Simulation summary

A Zn atom (bonded to 5 O; to 4 O without the defect; 3.95 Å from the defect) at an O vacancy holding one H (charge +1; as H on metal; the missing O was bonded to 2 In, 1 Ga and 1 Zn; nearest metals Ga at 1.9 Å, In at 2.3 Å, Zn at 2.5 Å, In at 2.7 Å and In at 3.9 Å) in a-In–Ga–Zn–O with cation ratio In:Ga:Zn = 4:1:1 was studied in r2SCAN (remark: such values missed their lab check; a learned potential made the glass), where its quadrupole coupling C_Q of ⁶⁷Zn equals 15.5 MHz and its field-gradient asymmetry η equals 0.48.
A Zn atom (with a share of the trapped electrons; neighbours O at 1.96, 2.02 and 2.03 Å; nearest metal Zn at 2.40 Å; 1.83 Å from the defect) at an O vacancy holding one H (charge -1; as H on metal; the missing O was bonded to 4 Zn; nearest metals Zn at 1.6 Å, Zn at 1.8 Å, Zn at 1.8 Å, Zn at 2.3 Å and Zn at 3.1 Å) in a-In–Ga–Zn–O with cation ratio In:Ga:Zn = 1:3:6 was studied in r2SCAN (remark: such values missed their lab check; a learned potential made the glass; metals trap two of the electrons, and in HSE06 such forms are almost never as stable as charge +1), where its quadrupole coupling C_Q of ⁶⁷Zn equals 21.2 MHz and its field-gradient asymmetry η equals 0.47.
A Zn atom (bonded to 4 O; 3.29 Å from the defect) at interstitial H (charge +1; as a hydroxyl; nearest metals Zn at 2.5 Å, Zn at 2.5 Å, Zn at 2.5 Å, In at 2.7 Å and In at 2.8 Å) in a-InZnO (In:Zn = 1:1) was studied in HSE06 on r2SCAN geometries (remark: such values missed their lab check; a learned potential made the glass; includes a lasting rearrangement of the glass), where its quadrupole coupling C_Q of ⁶⁷Zn equals 20.8 MHz.
A Zn atom (bonded to 4 O; 3.94 Å from the defect) at interstitial H (charge -1; as H on metal; nearest metals Zn at 1.6 Å, Zn at 1.7 Å, In at 3.0 Å, Zn at 3.0 Å and In at 3.1 Å) in a-InZnO (In:Zn = 1:3) was studied in HSE06 on r2SCAN geometries (remark: such values missed their lab check; a learned potential made the glass; the structure isn't a minimum in HSE06; usually not the lowest form at this charge), where its quadrupole coupling C_Q of ⁶⁷Zn equals 17.7 MHz.
A Zn atom (bonded to 5 O; 2.51 Å from the defect) at interstitial H (charge +1; as a hydroxyl; nearest metals Zn at 2.5 Å, Zn at 2.5 Å, In at 2.7 Å, In at 2.7 Å and In at 2.8 Å) in amorphous In-Zn oxide (In:Zn = 5:1) was studied in HSE06 on r2SCAN geometries (remark: such values missed their lab check; a learned potential made the glass), where its quadrupole coupling C_Q of ⁶⁷Zn equals -17.6 MHz.
Within r2SCAN, a Zn atom (bonded to 4 O; 3.93 Å from the defect) at an O vacancy with one H 2.5 Å away (charge -1; as H on metal; the missing O was bonded to 4 In; the metals nearest to the vacant site are In at 1.6 Å, In at 1.9 Å, In at 2.4 Å, In at 2.6 Å and Zn at 3.6 Å) in a-InZnO (In:Zn = 2:1) (remark: such values missed their lab check; a learned potential made the glass; it may ionize in a larger cell; metals trap two of the electrons, and in HSE06 such forms are almost never as stable as charge +1) is found to have a quadrupole coupling C_Q of ⁶⁷Zn of -13.5 MHz and a field-gradient asymmetry η of 0.78.
Within HSE06 on r2SCAN geometries, a Zn atom (bonded to 4 O; 1.98 Å from the defect) at an O vacancy (charge +2; the missing O was bonded to 1 In and 2 Zn; nearest metals Zn at 2.0 Å, In at 2.0 Å, Zn at 2.1 Å, Ga at 3.5 Å and In at 3.7 Å) in a-In–Ga–Zn–O with cation ratio In:Ga:Zn = 1:2:1 (remark: such values missed their lab check; a learned potential made the glass; includes a lasting rearrangement of the glass; the sign means little, as η is near 1) is found to have a quadrupole coupling C_Q of ⁶⁷Zn of 29.8 MHz.
A Zn atom (bonded to 4 O; 2.22 Å from the defect) at interstitial H (charge -1; as a hydroxyl; nearest metals Zn at 2.2 Å, Zn at 2.3 Å, Zn at 2.4 Å, Zn at 2.5 Å and Zn at 2.8 Å) in a-GaZnO (Ga:Zn = 1:1) was studied in LAK on r2SCAN geometries (remark: such values missed their lab check; a learned potential made the glass; metals trap two of the electrons; includes a lasting rearrangement of the glass; the sign means little, as η is near 1), where its quadrupole coupling C_Q of ⁶⁷Zn equals 17.6 MHz.
Within r2SCAN, a Zn atom (neighbours O at 1.93, 1.94, 1.96 and 2.08 Å; nearest metal Zn at 2.67 Å; 3.89 Å from the defect) at interstitial H (charge +1; as a hydroxyl; nearest metals Zn at 2.4 Å, Zn at 2.5 Å, Zn at 2.5 Å, Zn at 2.6 Å and Zn at 2.6 Å) in a-InZnO (In:Zn = 1:5) (remark: such values missed their lab check; a learned potential made the glass; includes a lasting rearrangement of the glass) is found to have a quadrupole coupling C_Q of ⁶⁷Zn of 15.3 MHz and a field-gradient asymmetry η of 0.31.
A Zn atom (bonded to 5 O; 2.17 Å from the defect) at an O vacancy (charge +2; the missing O was bonded to 2 Ga and 1 Zn; nearest metals Ga at 2.0 Å, Zn at 2.2 Å, Ga at 2.2 Å, Ga at 2.9 Å and Ga at 2.9 Å) in amorphous In-Ga-Zn oxide (In:Ga:Zn = 1:3:2) was studied in r2SCAN (remark: such values missed their lab check; a learned potential made the glass), where its quadrupole coupling C_Q of ⁶⁷Zn equals -18.7 MHz and its field-gradient asymmetry η equals 0.75.
A Zn atom (bonded to 4 O at 1.95 to 2.02 Å) in amorphous In-Ga-Zn oxide (In:Ga:Zn = 2:1:3) (defect-free, quenched sample 5) was studied in LAK on r2SCAN geometries (remark: such values missed their lab check; a learned potential made the glass), where its quadrupole coupling C_Q of ⁶⁷Zn equals 19.9 MHz.
Within LAK on r2SCAN geometries, a Zn atom (neighbours O at 1.92, 1.93 and 1.98 Å; H at 1.75 Å; nearest metal Ga at 2.96 Å; 1.75 Å from the defect) at an O vacancy holding two H (charge 0; as two H on metals; the missing O was bonded to 4 In; nearest metals In at 2.1 Å, In at 2.2 Å, In at 2.4 Å, In at 2.6 Å and In at 3.8 Å) in a-In–Ga–Zn–O with cation ratio In:Ga:Zn = 3:1:1 (remark: such values missed their lab check; a learned potential made the glass; the structure isn't a minimum in HSE06) is found to have a quadrupole coupling C_Q of ⁶⁷Zn of 21.5 MHz and a field-gradient asymmetry η of 0.72.
A Zn atom (bonded to 4 O; 3.07 Å from the defect) at interstitial H (charge +1; as a hydroxyl; nearest metals Zn at 2.3 Å, Ga at 2.4 Å, Zn at 2.5 Å, Ga at 2.6 Å and Zn at 3.1 Å) in a-In–Ga–Zn–O with cation ratio In:Ga:Zn = 1:1:4 was studied in HSE06 on r2SCAN geometries (remark: such values missed their lab check; a learned potential made the glass; includes a lasting rearrangement of the glass), where its quadrupole coupling C_Q of ⁶⁷Zn equals -11.5 MHz.
A Zn atom (bonded to 4 O at 1.96 to 2.10 Å) in a-In–Ga–Zn–O with cation ratio In:Ga:Zn = 2:1:2 (quenched, defect-free, sample ID 5) was studied in LAK on r2SCAN geometries (remark: such values missed their lab check; a learned potential made the glass), where its quadrupole coupling C_Q of ⁶⁷Zn equals -20.8 MHz.
A Zn atom (bonded to 4 O; to 5 O without the defect; 2.12 Å from the defect) at an O vacancy holding one H (charge +1; as H on metal; the missing O was bonded to 2 In, 1 Ga and 1 Zn; nearest metals Ga at 1.8 Å, Zn at 2.1 Å, In at 2.2 Å, In at 2.5 Å and In at 3.4 Å) in a-In–Ga–Zn–O with cation ratio In:Ga:Zn = 3:2:1 was studied in LAK on r2SCAN geometries (remark: such values missed their lab check; a learned potential made the glass), where its quadrupole coupling C_Q of ⁶⁷Zn equals 18.3 MHz.
A Zn atom (bonded to 5 O; 2.60 Å from the defect) at an O vacancy holding one H (charge +1; as H on metal; the missing O was bonded to 3 Ga and 1 Zn; nearest metals Ga at 1.8 Å, Ga at 2.0 Å, Ga at 2.4 Å, Zn at 2.6 Å and Ga at 3.6 Å) in amorphous In-Ga-Zn oxide (In:Ga:Zn = 1:4:1) was studied in LAK on r2SCAN geometries (remark: such values missed their lab check; a learned potential made the glass), where its quadrupole coupling C_Q of ⁶⁷Zn equals -30.7 MHz.
A Zn atom (bonded to 4 O; 3.40 Å from the defect) at an O vacancy holding one H (charge -1; as H on metal; the missing O was bonded to 3 Zn; nearest metals Zn at 1.7 Å, Zn at 1.7 Å, Zn at 2.8 Å, Zn at 3.1 Å and In at 3.1 Å) in amorphous In-Zn oxide (In:Zn = 1:2) was studied in r2SCAN (remark: such values missed their lab check; a learned potential made the glass; it may ionize in a larger cell; metals trap two of the electrons, and in HSE06 such forms are almost never as stable as charge +1; includes a lasting rearrangement of the glass; the sign means little, as η is near 1), where its quadrupole coupling C_Q of ⁶⁷Zn equals -13.9 MHz and its field-gradient asymmetry η equals 0.93.
A Zn atom (bonded to 4 O; 3.82 Å from the defect) at an O vacancy with one H 2.8 Å away (charge -1; as H on metal; the missing O was bonded to 1 In, 1 Ga and 2 Zn; the metals nearest to the vacant site are Ga at 1.5 Å, In at 1.8 Å, Zn at 2.7 Å, Zn at 2.9 Å and Zn at 3.0 Å) in amorphous In-Ga-Zn oxide (In:Ga:Zn = 3:1:2) was studied in LAK on r2SCAN geometries (remark: such values missed their lab check; a learned potential made the glass; it may ionize in a larger cell; metals trap two of the electrons, and in HSE06 such forms are almost never as stable as charge +1), where its quadrupole coupling C_Q of ⁶⁷Zn equals 23.8 MHz.
A Zn atom (bonded to 4 O at 1.90 to 2.06 Å) in a-GaZnO (Ga:Zn = 1:2) (quenched, defect-free, sample ID 5) was studied in r2SCAN with semicore states (remark: such values missed their lab check; a learned potential made the glass), where its quadrupole coupling C_Q of ⁶⁷Zn equals 17.1 MHz.
Within LAK on r2SCAN geometries, a Zn atom (bonded to 4 O; 3.94 Å from the defect) at an O vacancy (charge +2; the missing O was bonded to 1 In and 2 Ga; nearest metals Ga at 1.7 Å, Ga at 2.2 Å, In at 2.3 Å, Zn at 3.1 Å and In at 3.3 Å) in a-In–Ga–Zn–O with cation ratio In:Ga:Zn = 2:1:1 (remark: such values missed their lab check; a learned potential made the glass; includes a lasting rearrangement of the glass) is found to have a quadrupole coupling C_Q of ⁶⁷Zn of 22.4 MHz.
Within LAK on r2SCAN geometries, a Zn atom (bonded to 4 O; 2.48 Å from the defect) at an O vacancy holding two H (charge +2; as one H on metal and a hydroxyl; the missing O was bonded to 1 Ga and 3 Zn; nearest metals Ga at 1.8 Å, Zn at 1.9 Å, Zn at 2.5 Å, Ga at 3.2 Å and Zn at 3.2 Å) in amorphous Ga-Zn oxide (Ga:Zn = 1:5) (remark: such values missed their lab check; a learned potential made the glass) is found to have a quadrupole coupling C_Q of ⁶⁷Zn of -26.6 MHz.
Within HSE06 on r2SCAN geometries, a Zn atom (bonded to 5 O; 3.93 Å from the defect) at an O vacancy with one H 2.6 Å away (charge -1; as H on metal; the missing O was bonded to 2 In and 2 Zn; the metals nearest to the vacant site are In at 1.6 Å, In at 2.0 Å, Zn at 2.2 Å, Zn at 2.3 Å and Ga at 3.4 Å) in low-density a-InGaZnO₄ model with ρ = 5.24 g·cm⁻³ (remark: such values missed their lab check; a learned potential made the glass; metals trap two of the electrons, and in HSE06 such forms are almost never as stable as charge +1) is found to have a quadrupole coupling C_Q of ⁶⁷Zn of 13.7 MHz.
Within HSE06 on r2SCAN geometries, a Zn atom (bonded to 4 O; 3.41 Å from the defect) at interstitial H (charge -1; as H on metal; nearest metals Ga at 1.6 Å, Ga at 1.7 Å, Ga at 2.8 Å, Ga at 3.0 Å and Ga at 3.1 Å) in a-GaZnO (Ga:Zn = 5:1) (remark: such values missed their lab check; a learned potential made the glass; usually not the lowest form at this charge) is found to have a quadrupole coupling C_Q of ⁶⁷Zn of 14.2 MHz.
Within LAK on r2SCAN geometries, a Zn atom (bonded to 4 O at 1.92 to 2.01 Å) in amorphous In-Ga-Zn oxide (In:Ga:Zn = 2:3:1) (defect-free, quenched sample 6) (remark: such values missed their lab check; a learned potential made the glass) is found to have a quadrupole coupling C_Q of ⁶⁷Zn of -18.0 MHz.